Calculated properties

formula & symmetry & case & functional & remark & formation energy [eV/atom] \\
\hline
FeCoRuGe & P3m1 & superlattice, 3/3 stacking & BLYP & doubtful: it includes the strain energy of another functional's geometry & 0.03 \\